Relaxed structures from a DFT study of these cases:
- B on Si's site with added H near the interface of Si3N4 on Si(001)
- B on Si's site near the interface of Si3N4 on Si(001)

They can include metastable forms and reference structures, such as a clean host or a free molecule. Learned potentials proposed many of the starting structures, and made any amorphous part.

A periodic cell (BH19N72Si162), relaxed in r2SCAN:
254
Lattice="11.5491 0 0 0 11.5491 0 0.5542 0.4135 28.1478" pbc="T T T"
N 6.87 3.54 0.049
Si 6.569 8.958 0.049
N 11.408 5.035 0.097
N 6.562 10.647 0.123
H 0.121 5.996 0.285
N 4.049 3.945 0.475
N 4.166 0.232 0.576
Si 9.72 0.465 0.802
Si 9.928 4.567 0.984
Si 9.724 8.477 0.975
Si 2.489 3.469 1.154
Si 5.65 3.81 1.236
Si 2.556 11.528 1.241
Si 2.824 7.737 1.334
Si 5.655 11.424 1.416
Si 5.22 7.846 1.555
Si 9.972 2.376 2.223
Si 2.135 5.677 2.352
Si 9.775 6.401 2.381
Si 5.894 5.828 2.534
Si 9.64 10.214 2.488
Si 6.001 1.918 2.597
Si 2.171 9.649 2.583
Si 2.272 1.812 2.711
Si 5.728 9.691 2.937
Si 8.051 2.159 3.746
Si 0.192 6.07 3.705
Si 0.204 2.153 3.792
Si 7.89 6.073 3.796
Si 0.107 9.896 3.777
Si 3.966 5.795 3.908
Si 7.836 9.86 3.962
Si 4.146 1.923 4.071
Si 3.85 9.749 4.224
Si 0.187 4.119 5.105
Si 7.941 4.089 5.122
Si 0.168 0.235 5.207
Si 0.177 7.936 5.15
Si 7.923 0.263 5.26
Si 4.059 3.931 5.296
Si 3.944 7.731 5.346
Si 7.884 7.916 5.272
Si 3.996 0.117 5.523
Si 2.074 4.026 6.545
Si 9.837 4.068 6.521
Si 6.028 4.039 6.561
Si 2.011 7.906 6.647
Si 5.943 7.858 6.602
Si 9.845 7.92 6.596
Si 1.997 0.187 6.722
Si 6.02 0.192 6.688
Si 9.841 0.15 6.652
Si 9.826 2.157 7.914
Si 2.084 5.937 7.911
Si 9.829 5.974 7.921
Si 2.03 2.162 7.983
Si 5.98 2.155 7.98
Si 5.98 5.944 7.953
Si 5.986 9.768 7.981
Si 1.893 9.792 8.094
Si 10.021 9.777 8.09
Si 4.004 2.16 9.287
Si 7.917 2.154 9.309
Si 7.903 5.949 9.307
Si 0.201 5.962 9.286
Si 4.015 5.968 9.274
B 0.186 9.806 9.305
Si 3.981 9.797 9.276
Si 7.947 9.761 9.318
Si 11.686 2.114 9.36
Si 0.452 8.074 10.354
Si 11.726 11.538 10.471
Si 4.012 0.189 10.587
Si 7.891 0.188 10.599
Si 3.994 4.08 10.666
Si 7.875 4.07 10.708
Si 11.719 4.085 10.725
Si 7.797 7.839 10.708
Si 4.016 7.874 10.67
H 10.76 7.639 11.343
Si 2.061 0.201 11.894
Si 5.945 0.232 11.909
Si 9.842 11.666 11.892
Si 5.906 4.091 12.033
Si 2.104 4.089 12.08
Si 9.796 4.078 12.074
Si 5.881 7.842 12.103
Si 2.111 7.885 12.066
Si 9.515 7.799 12.291
Si 9.827 2.046 13.226
Si 2.127 2.096 13.312
Si 5.879 2.131 13.302
Si 2.071 9.886 13.307
Si 5.964 9.886 13.272
Si 9.786 9.825 13.376
Si 5.856 5.916 13.551
Si 9.759 5.872 13.644
Si 2.1 5.959 13.551
Si 7.865 2.015 14.497
Si 11.728 2.029 14.579
Si 4.033 10.034 14.567
Si 7.84 9.752 14.687
Si 11.715 9.782 14.709
Si 4.009 2.192 14.764
Si 7.762 5.833 14.948
Si 11.753 5.938 14.985
Si 3.988 5.947 15.087
Si 7.841 11.736 15.924
Si 4.108 8.231 15.966
Si 11.639 11.734 16.012
Si 4.003 0.292 16.118
Si 7.861 3.72 16.071
Si 11.717 3.796 16.086
Si 7.762 7.871 16.151
Si 11.832 7.988 16.247
Si 3.98 3.809 16.548
H 9.601 9.794 17.126
Si 9.681 0.684 17.282
Si 9.798 3.16 17.277
Si 9.733 8.307 17.31
Si 2.354 8.688 17.398
Si 6.016 11.711 17.385
Si 1.986 11.795 17.397
Si 5.896 8.538 17.462
Si 6.164 3.217 17.638
Si 1.806 3.318 17.727
N 6.063 10.141 18.174
N 2.106 10.255 18.258
N 1.624 1.649 18.477
N 6.27 1.555 18.455
N 2.767 7.442 18.549
N 5.651 7.385 18.738
H 6.381 6.681 18.805
N 9.81 4.003 18.866
N 6.652 4.339 18.935
N 1.34 4.534 18.936
H 11.582 7.189 18.906
H 6.793 10.105 18.897
N 4.021 5.106 19.433
Si 4.177 6.84 19.409
N 11.13 9.897 19.44
Si 9.926 11.162 19.403
Si 1.354 7.341 19.546
Si 9.821 8.721 19.616
Si 8.23 4.072 19.664
Si 11.336 4.255 19.756
Si 1.244 10.157 19.794
Si 0.785 1.375 20.049
N 8.748 10.084 20.123
N 10.672 0.878 20.224
Si 6.42 1.692 20.215
Si 5.375 4.309 20.184
Si 2.475 4.899 20.264
H 10.051 1.658 20.411
N 7.832 2.624 20.606
N 1.634 8.741 20.553
N 5.112 2.713 20.699
N 0.512 2.933 20.655
N 1.749 6.339 20.82
N 1.595 11.544 20.808
H 4.011 10.264 20.87
N 9.299 7.766 20.985
H 6.132 8.669 21.042
N 8.399 5.053 21.079
N 4.16 7.181 21.184
N 10.957 5.073 21.266
N 5.999 0.568 21.503
Si 2.583 7.733 21.534
H 6.526 5.803 21.6
Si 8.354 9.222 21.603
N 5.788 5.112 21.66
Si 9.601 6.155 21.681
N 6.627 9.224 21.738
N 3.098 4.382 21.813
N 3.995 10.403 21.883
Si 11.257 3.494 22.044
Si 8.308 3.592 21.989
Si 4.893 1.803 22.156
Si 4.293 5.711 22.214
Si 2.66 11.481 22.231
Si 5.707 10.579 22.293
N 3.178 1.583 22.362
N 9.792 2.779 22.375
H 11.602 8.774 22.497
Si 2.514 3.115 22.837
H 11.035 11.571 22.802
N 11.315 7.975 23.051
N 2.419 8.085 23.119
N 0.829 3.049 23.217
N 8.974 9.544 23.231
N 9.295 6.42 23.416
N 8 3.813 23.701
N 5.45 2.04 23.814
Si 9.826 8.088 23.833
N 2.106 10.845 23.807
N 10.901 11.527 23.812
N 8.231 0.948 23.854
Si 9.114 2.418 23.899
N 4.227 5.951 23.918
Si 1.112 7.435 23.938
N 6.06 10.829 24.002
N 1.365 5.793 24.096
H 4.446 7.928 24.242
Si 9.237 11.085 24.179
Si 2.678 9.254 24.321
Si 6.597 0.887 24.444
N 3.091 3.534 24.376
H 0.604 5.28 24.532
Si 8.396 5.329 24.479
N 4.312 8.829 24.693
Si 11.993 2.751 24.842
Si 2.834 5.208 24.751
Si 0.808 11.546 24.777
N 7.05 6.306 24.887
Si 5.502 5.645 25.023
N 10.286 2.518 25.068
Si 4.476 2.801 25.071
N 1.414 8.44 25.331
Si 5.568 9.775 25.289
N 1.303 1.493 25.534
N 10.105 8.402 25.556
N 5.248 4.143 25.795
N 11.953 4.089 25.907
N 8.818 10.842 25.855
N 9.115 4.886 26.013
N 11.898 10.721 26.149
N 6.586 1.015 26.187
N 3.934 1.736 26.315
Si 10.31 3.726 26.252
N 6.991 8.845 26.283
Si 11.672 9.043 26.267
Si 6.777 7.082 26.446
Si 8.828 9.23 26.357
N 2.823 5.341 26.491
N 4.757 10.586 26.522
N 5.201 6.524 26.573
Si 2.316 1.723 26.943
Si 5.047 0.64 27.003
H 4.049 10.043 26.999
Si 8.011 11.945 27.032
Si 4.452 5.067 27.078
Si 1.424 4.58 27.165
H 10.263 3.258 27.634
Si 8.591 5.089 27.686
N 7.799 6.59 27.691
Si 12.007 11.084 27.829
N 9.045 1.334 27.899
N 2.068 3.188 27.943
N 11.611 9.254 28.033
N 2.048 11.889 27.996
H 7.763 2.985 28.143
H 8.391 7.319 28.079
H 2.999 8.334 28.051
N 8.851 9.009 28.067

A periodic cell (BH19N72Si162, charge -1, net moment 1 μB), relaxed in r2SCAN:
254
Lattice="11.5491 0 0 0 11.5491 0 0.5542 0.4135 28.1478" pbc="T T T"
N 6.862 3.516 0.04
N 11.397 5.015 0.093
Si 6.566 8.941 0.054
N 6.557 10.629 0.122
H 0.12 5.968 0.303
N 4.044 3.917 0.47
N 4.159 0.212 0.572
Si 9.714 0.446 0.808
Si 9.92 4.542 0.987
Si 9.721 8.457 0.977
Si 2.483 3.45 1.154
Si 5.644 3.783 1.232
Si 2.55 11.508 1.242
Si 2.818 7.716 1.331
Si 5.646 11.403 1.418
Si 5.213 7.821 1.552
Si 9.963 2.352 2.232
Si 2.129 5.653 2.349
Si 9.767 6.376 2.378
Si 5.887 5.795 2.518
Si 9.633 10.192 2.49
Si 5.99 1.895 2.603
Si 2.163 9.627 2.581
Si 2.264 1.791 2.711
Si 5.718 9.668 2.936
Si 0.183 6.038 3.7
Si 0.198 2.125 3.799
Si 8.039 2.131 3.752
Si 7.873 6.039 3.781
Si 0.101 9.867 3.778
Si 3.966 5.76 3.894
Si 7.826 9.836 3.96
Si 4.131 1.899 4.08
Si 3.839 9.72 4.226
Si 0.181 4.09 5.112
Si 7.927 4.063 5.122
Si 0.166 7.901 5.144
Si 0.164 0.205 5.213
Si 7.915 0.235 5.269
Si 4.044 3.911 5.303
Si 3.944 7.689 5.329
Si 7.857 7.878 5.252
Si 3.978 0.089 5.532
Si 9.825 4.036 6.517
Si 2.063 4.009 6.565
Si 6.016 4.023 6.565
Si 2.014 7.838 6.621
Si 5.929 7.836 6.603
Si 9.814 7.851 6.563
Si 1.979 0.129 6.743
Si 9.839 0.106 6.657
Si 6.007 0.166 6.694
Si 9.812 2.123 7.908
Si 9.812 5.931 7.925
Si 2.038 2.126 7.978
Si 5.974 2.135 7.982
Si 2.044 5.914 7.951
Si 5.963 5.927 7.96
Si 5.966 9.747 7.991
Si 9.98 9.689 8.042
Si 1.885 9.692 8.063
B 11.71 9.481 9.156
Si 7.912 2.144 9.314
Si 4.002 2.152 9.296
Si 11.685 2.231 9.334
Si 7.887 5.95 9.305
Si 3.999 5.959 9.28
Si 11.703 5.974 9.329
Si 7.936 9.725 9.315
Si 3.953 9.762 9.283
H 11.74 10.609 9.826
Si 4.014 0.173 10.582
Si 7.889 0.17 10.585
Si 11.717 7.968 10.561
Si 3.995 4.075 10.675
Si 7.878 4.069 10.708
Si 11.714 4.113 10.734
Si 7.872 7.825 10.734
Si 4.004 7.856 10.693
Si 11.711 0.449 10.807
Si 5.949 0.226 11.91
Si 2.137 0.241 11.99
Si 5.913 4.091 12.035
Si 9.84 7.819 12.031
Si 2.062 7.871 12.045
Si 9.758 11.694 11.997
Si 2.106 4.099 12.089
Si 9.796 4.088 12.082
Si 5.912 7.836 12.086
Si 5.88 2.133 13.306
Si 9.797 2.086 13.277
Si 9.796 9.755 13.34
Si 2.069 9.86 13.312
Si 5.973 9.876 13.268
Si 2.156 2.138 13.368
Si 5.88 5.925 13.547
Si 9.816 5.959 13.55
Si 2.122 5.976 13.56
Si 7.844 2.049 14.539
Si 11.728 2.037 14.591
Si 4.04 10.035 14.56
Si 7.863 9.754 14.666
Si 11.707 9.794 14.704
Si 4.037 2.217 14.802
Si 7.821 5.874 14.893
Si 11.76 5.942 14.968
Si 4.014 5.955 15.088
Si 7.849 11.735 15.917
Si 4.12 8.238 15.968
Si 11.642 11.738 16.018
Si 4.013 0.294 16.12
Si 7.869 3.777 16.076
Si 11.721 3.808 16.092
Si 7.769 7.884 16.138
Si 11.84 7.991 16.236
Si 4.003 3.831 16.569
H 9.608 9.8 17.147
Si 9.682 0.693 17.28
Si 9.799 3.169 17.276
Si 9.74 8.31 17.302
Si 2.359 8.689 17.393
Si 6.028 11.714 17.38
Si 1.994 11.796 17.395
Si 5.907 8.545 17.462
Si 6.175 3.245 17.637
Si 1.815 3.323 17.725
N 6.073 10.147 18.183
N 2.113 10.256 18.262
N 6.282 1.567 18.449
N 1.633 1.65 18.481
N 2.776 7.445 18.553
N 5.662 7.391 18.745
H 6.383 6.676 18.794
N 9.815 4.007 18.874
N 1.347 4.535 18.943
H 11.588 7.19 18.906
H 6.814 10.11 18.895
N 6.659 4.35 18.952
N 4.029 5.111 19.445
Si 4.187 6.845 19.41
N 11.135 9.894 19.443
Si 9.931 11.159 19.395
Si 1.361 7.341 19.543
Si 9.827 8.714 19.611
Si 8.237 4.074 19.67
Si 11.341 4.254 19.758
Si 1.248 10.155 19.791
Si 0.79 1.373 20.045
N 8.754 10.079 20.124
N 10.676 0.872 20.224
Si 6.425 1.693 20.207
Si 5.382 4.312 20.192
Si 2.48 4.902 20.265
H 10.056 1.657 20.392
N 7.837 2.621 20.609
N 1.637 8.741 20.557
N 5.117 2.713 20.703
N 0.513 2.929 20.655
N 1.752 6.34 20.821
N 1.597 11.541 20.809
H 4.011 10.258 20.868
N 9.306 7.76 20.987
H 6.143 8.677 21.023
N 8.403 5.049 21.09
N 4.165 7.181 21.191
N 10.962 5.069 21.273
N 6.001 0.564 21.498
Si 2.586 7.732 21.533
H 6.526 5.801 21.614
Si 8.36 9.216 21.599
N 5.79 5.108 21.675
Si 9.605 6.15 21.685
N 6.632 9.219 21.734
N 3.097 4.38 21.816
N 3.998 10.398 21.881
Si 11.259 3.486 22.043
Si 8.311 3.585 21.991
Si 4.898 1.797 22.153
Si 4.292 5.71 22.217
Si 2.661 11.475 22.228
Si 5.711 10.574 22.287
N 3.182 1.577 22.361
N 9.795 2.772 22.378
H 11.601 8.756 22.486
Si 2.515 3.108 22.835
H 11.033 11.562 22.801
N 11.315 7.966 23.053
N 2.418 8.077 23.121
N 0.83 3.038 23.216
N 8.973 9.534 23.232
N 9.296 6.411 23.422
N 8 3.8 23.704
N 5.45 2.028 23.814
Si 9.825 8.078 23.834
N 2.107 10.837 23.807
N 10.9 11.515 23.811
N 8.231 0.937 23.856
Si 9.115 2.407 23.9
N 4.224 5.944 23.924
Si 1.113 7.427 23.938
N 6.061 10.818 23.999
N 1.364 5.784 24.099
H 4.444 7.916 24.238
Si 9.236 11.073 24.18
Si 2.678 9.246 24.321
Si 6.597 0.876 24.444
N 3.09 3.524 24.376
H 0.602 5.272 24.535
Si 8.396 5.316 24.481
N 4.312 8.816 24.69
Si 11.994 2.738 24.84
Si 2.832 5.197 24.753
Si 0.807 11.534 24.776
N 7.047 6.29 24.888
Si 5.5 5.631 25.025
N 10.287 2.503 25.068
Si 4.473 2.787 25.07
N 1.414 8.431 25.331
Si 5.57 9.762 25.285
N 1.302 1.48 25.532
N 10.104 8.389 25.556
N 5.245 4.128 25.794
N 11.952 4.077 25.904
N 8.814 10.827 25.854
N 9.115 4.868 26.014
N 11.893 10.709 26.149
N 6.584 1.001 26.187
N 3.932 1.72 26.312
Si 10.312 3.71 26.253
N 6.99 8.829 26.278
Si 11.67 9.031 26.267
Si 6.775 7.067 26.448
Si 8.824 9.215 26.358
N 2.82 5.327 26.493
N 4.755 10.572 26.515
N 5.2 6.507 26.576
Si 2.314 1.706 26.942
Si 5.044 0.624 27.002
H 4.057 10.023 27
Si 8.008 11.928 27.034
Si 4.449 5.049 27.08
Si 1.421 4.564 27.166
H 10.27 3.237 27.633
Si 8.586 5.067 27.687
N 7.8 6.571 27.688
Si 12.001 11.069 27.831
N 9.043 1.316 27.898
N 2.064 3.169 27.939
H 2.994 8.313 28.047
N 11.607 9.239 28.03
N 2.044 11.872 27.993
H 7.76 2.963 28.136
H 8.389 7.299 28.082
N 8.847 8.992 28.066

A periodic cell (BH19N72Si162, charge -1, net moment 1 μB), relaxed in r2SCAN:
254
Lattice="11.5491 0 0 0 11.5491 0 0.5542 0.4135 28.1478" pbc="T T T"
N 6.873 3.536 0.038
N 11.409 5.03 0.092
Si 6.575 8.95 0.054
N 6.566 10.638 0.119
H 0.137 5.982 0.301
N 4.056 3.938 0.473
N 4.172 0.223 0.575
Si 9.724 0.457 0.805
Si 9.931 4.562 0.986
Si 9.73 8.468 0.978
Si 2.496 3.464 1.156
Si 5.658 3.805 1.233
Si 2.562 11.521 1.244
Si 2.832 7.732 1.337
Si 5.663 11.418 1.416
Si 5.227 7.837 1.558
Si 9.979 2.37 2.224
Si 2.143 5.672 2.356
Si 9.782 6.394 2.384
Si 5.903 5.82 2.536
Si 9.648 10.206 2.489
Si 6.015 1.913 2.589
Si 2.179 9.643 2.587
Si 2.282 1.806 2.711
Si 5.738 9.685 2.937
Si 8.06 2.154 3.748
Si 0.2 6.066 3.709
Si 0.213 2.15 3.791
Si 7.898 6.068 3.801
Si 0.116 9.891 3.78
Si 3.976 5.79 3.911
Si 7.845 9.854 3.966
Si 4.165 1.92 4.06
Si 3.861 9.743 4.226
Si 0.198 4.112 5.108
Si 7.951 4.082 5.126
Si 0.181 0.236 5.204
Si 0.188 7.932 5.155
Si 7.934 0.259 5.261
Si 4.071 3.921 5.292
Si 7.894 7.91 5.28
Si 3.952 7.726 5.351
Si 4.015 0.12 5.513
Si 2.09 4.022 6.543
Si 9.848 4.065 6.525
Si 6.037 4.034 6.565
Si 5.951 7.851 6.609
Si 9.856 7.916 6.605
Si 9.854 0.145 6.651
Si 2.019 0.189 6.705
Si 6.032 0.184 6.692
Si 2.02 7.902 6.654
Si 9.835 2.151 7.916
Si 2.085 5.928 7.913
Si 9.839 5.967 7.929
Si 5.987 2.148 7.984
Si 2.038 2.157 7.978
Si 5.986 5.936 7.962
Si 5.997 9.761 7.991
Si 1.905 9.804 8.082
Si 10.04 9.778 8.096
Si 7.925 2.144 9.314
Si 4.009 2.153 9.289
Si 7.912 5.949 9.31
Si 0.214 5.969 9.289
Si 4.016 5.966 9.276
Si 7.964 9.742 9.323
B 0.222 9.814 9.275
Si 3.984 9.788 9.275
Si 11.695 2.109 9.362
Si 0.48 8.069 10.324
Si 11.73 11.527 10.461
Si 4.018 0.18 10.589
Si 7.901 0.173 10.601
Si 3.997 4.075 10.666
Si 7.881 4.064 10.71
Si 11.717 4.085 10.721
Si 7.808 7.827 10.725
Si 4.013 7.869 10.679
H 10.759 7.773 11.335
Si 2.062 0.189 11.892
Si 5.951 0.22 11.911
Si 9.851 11.642 11.898
Si 5.909 4.083 12.034
Si 2.106 7.877 12.044
Si 2.101 4.084 12.079
Si 9.8 4.068 12.081
Si 5.89 7.83 12.091
Si 9.484 7.776 12.331
Si 9.821 2.03 13.223
Si 2.123 2.087 13.309
Si 5.881 2.121 13.301
Si 2.064 9.867 13.301
Si 5.966 9.871 13.272
Si 9.764 9.805 13.388
Si 5.86 5.912 13.548
Si 2.092 5.961 13.543
Si 9.744 5.866 13.647
Si 7.862 2.006 14.504
Si 11.722 2.019 14.578
Si 4.028 10.023 14.558
Si 7.835 9.751 14.695
Si 11.707 9.774 14.701
Si 4.006 2.18 14.76
Si 7.762 5.819 14.948
Si 11.746 5.927 14.976
Si 3.984 5.939 15.075
Si 7.823 11.73 15.935
Si 4.105 8.221 15.961
Si 11.631 11.721 16.01
Si 3.995 0.279 16.114
Si 7.848 3.711 16.08
Si 11.707 3.788 16.085
Si 7.756 7.862 16.146
Si 11.828 7.977 16.239
Si 3.975 3.801 16.54
H 9.597 9.785 17.137
Si 9.672 0.674 17.28
Si 9.79 3.146 17.276
Si 9.728 8.295 17.304
Si 2.348 8.676 17.391
Si 6.003 11.702 17.391
Si 1.979 11.784 17.392
Si 5.893 8.527 17.458
Si 6.157 3.2 17.638
Si 1.801 3.308 17.72
N 6.05 10.129 18.181
N 2.103 10.245 18.259
N 6.251 1.542 18.469
N 1.622 1.638 18.479
N 2.765 7.434 18.552
N 5.651 7.373 18.739
H 6.369 6.655 18.781
N 9.806 3.991 18.87
N 6.647 4.325 18.939
N 1.337 4.525 18.937
H 11.578 7.182 18.91
H 6.789 10.094 18.894
N 4.018 5.098 19.439
Si 4.176 6.831 19.406
N 11.128 9.888 19.444
Si 9.924 11.154 19.398
Si 1.352 7.333 19.544
Si 9.819 8.71 19.61
Si 8.226 4.06 19.663
Si 11.332 4.244 19.753
Si 1.242 10.147 19.791
Si 0.783 1.365 20.046
N 8.746 10.075 20.124
N 10.67 0.866 20.229
Si 6.413 1.683 20.218
Si 5.373 4.301 20.186
Si 2.471 4.891 20.263
H 10.05 1.65 20.401
N 7.828 2.613 20.611
N 1.631 8.733 20.556
N 5.11 2.708 20.711
N 0.51 2.923 20.656
N 1.746 6.331 20.82
N 1.594 11.534 20.808
H 4.01 10.25 20.872
N 9.299 7.757 20.986
H 6.136 8.668 21.034
N 8.397 5.042 21.08
N 4.158 7.173 21.185
N 10.956 5.064 21.266
N 5.996 0.56 21.51
Si 2.581 7.724 21.532
H 6.52 5.799 21.598
Si 8.355 9.214 21.6
N 5.787 5.105 21.663
Si 9.598 6.145 21.678
N 6.628 9.216 21.74
N 3.093 4.376 21.815
N 3.994 10.393 21.884
Si 11.256 3.485 22.042
Si 8.306 3.583 21.988
Si 4.892 1.795 22.162
Si 4.29 5.704 22.212
Si 2.658 11.471 22.228
Si 5.707 10.57 22.294
N 3.177 1.573 22.367
N 9.792 2.772 22.377
H 11.604 8.758 22.485
Si 2.513 3.107 22.837
H 11.037 11.565 22.801
N 11.317 7.968 23.052
N 2.42 8.075 23.12
N 0.828 3.041 23.218
N 8.975 9.536 23.23
N 9.296 6.412 23.415
N 8 3.804 23.703
N 5.45 2.031 23.818
Si 9.826 8.08 23.831
N 2.107 10.836 23.807
N 10.903 11.519 23.811
N 8.232 0.94 23.855
Si 9.115 2.41 23.9
N 4.227 5.943 23.918
Si 1.114 7.428 23.939
N 6.061 10.82 24.003
N 1.365 5.785 24.099
H 4.448 7.92 24.24
Si 9.239 11.076 24.178
Si 2.679 9.245 24.32
Si 6.598 0.878 24.444
N 3.091 3.526 24.377
H 0.605 5.272 24.536
Si 8.398 5.321 24.477
N 4.314 8.82 24.692
Si 11.995 2.742 24.842
Si 2.835 5.2 24.751
Si 0.81 11.538 24.777
N 7.051 6.296 24.885
Si 5.503 5.637 25.021
N 10.287 2.51 25.068
Si 4.476 2.793 25.072
N 1.416 8.432 25.331
Si 5.57 9.766 25.29
N 1.306 1.484 25.534
N 10.107 8.393 25.555
N 5.249 4.135 25.794
N 11.956 4.079 25.909
N 8.82 10.833 25.853
N 9.121 4.88 26.009
N 11.9 10.713 26.15
N 6.59 1.007 26.187
N 3.937 1.726 26.315
Si 10.313 3.718 26.252
N 6.994 8.837 26.279
Si 11.675 9.035 26.268
Si 6.779 7.074 26.444
Si 8.829 9.221 26.357
N 2.825 5.334 26.491
N 4.758 10.578 26.52
N 5.203 6.517 26.57
Si 2.319 1.714 26.945
Si 5.051 0.631 27.004
H 4.057 10.033 27.005
Si 8.016 11.936 27.032
Si 4.455 5.06 27.078
Si 1.427 4.572 27.167
H 10.261 3.25 27.633
Si 8.598 5.084 27.684
N 7.805 6.583 27.685
Si 12.01 11.076 27.831
N 9.052 1.324 27.896
N 2.074 3.18 27.941
N 11.615 9.245 28.031
N 2.053 11.88 27.996
H 7.766 2.981 28.135
H 8.392 7.313 28.078
H 3.009 8.33 28.052
N 8.856 9.001 28.066
